HSE06 + spin-orbit coupling run on cubic strontium zirconium oxide Sr₆ZrO₈ [Fm3̄m, cubic], negative charge carriers (e⁻) finished: highest power factor over relaxation time (with a coefficient of at least 100 microvolt per K, 300 K) = 11 ×10¹⁰ W/(m K² s)
r2SCAN + spin-orbit coupling run on Ba2PdF6 [Cmce], holes (remark: The holes are so heavy that they may hop rather than move in bands, which the calculation assumes) finished: highest power factor over relaxation time (300 K) = 4.0 ×10¹⁰ W/(m K² s), highest power factor over relaxation time (600 K) = 2.3 ×10¹⁰ W/(m K² s), highest power factor over relaxation time (900 K) = 1.6 ×10¹⁰ W/(m K² s)
HSE06 + spin-orbit coupling run on dittmarite-type KMgPO₄·H₂O, mobile holes (h⁺) (remark: The holes are so heavy that they may hop rather than move in bands, which the calculation assumes) finished: highest power factor over relaxation time (300 K) = 10 ×10¹⁰ W/(m K² s), highest power factor over relaxation time (600 K) = 12 ×10¹⁰ W/(m K² s), highest power factor over relaxation time (900 K) = 13 ×10¹⁰ W/(m K² s)
HSE06 + spin-orbit coupling run on rhombohedral strontium calcium tin sulfide Sr₃Ca₃SnS₈ [R3̄m, rhombohedral], negative charge carriers (e⁻) finished: highest power factor over relaxation time (300 K) = 2.5 ×10¹⁰ W/(m K² s), highest power factor over relaxation time (600 K) = 6.7 ×10¹⁰ W/(m K² s), highest power factor over relaxation time (900 K) = 12 ×10¹⁰ W/(m K² s)
HSE06 + spin-orbit coupling run on orthorhombic La₃SbO₇ [Cmcm, orthorhombic], mobile holes (h⁺) finished: highest power factor over relaxation time (300 K) = 7.7 ×10¹⁰ W/(m K² s), highest power factor over relaxation time (600 K) = 17 ×10¹⁰ W/(m K² s), highest power factor over relaxation time (900 K) = 20 ×10¹⁰ W/(m K² s)
r2SCAN + spin-orbit coupling run on CaY2Te4 [P2/m], holes (remark: The undoped crystal's own electrons and holes change the coefficient by 10 μV/K or more up to 10¹⁹ per cm³ at 900 K, and the second set's often at heavier doping and lower temperature too. Those values hang on the gap, and on giving electrons and holes the same relaxation time. r2SCAN usually makes a gap too narrow. HSE06 gives these bands a gap of 0.90 eV) finished: highest power factor over relaxation time (with a coefficient of at least 100 microvolt per K, 300 K) = 3.8 ×10¹⁰ W/(m K² s)
r2SCAN + spin-orbit coupling run on CdBeTe2 [Pmn21], holes finished: highest power factor over relaxation time (with a coefficient of at least 100 microvolt per K, 300 K) = 5.0 ×10¹⁰ W/(m K² s)
HSE06 + spin-orbit coupling run on monoclinic cesium silver sulfide CsAg₃S₂ [C2/m, monoclinic], mobile holes (h⁺) finished: highest power factor over relaxation time (300 K) = 12 ×10¹⁰ W/(m K² s), highest power factor over relaxation time (600 K) = 23 ×10¹⁰ W/(m K² s), highest power factor over relaxation time (900 K) = 34 ×10¹⁰ W/(m K² s)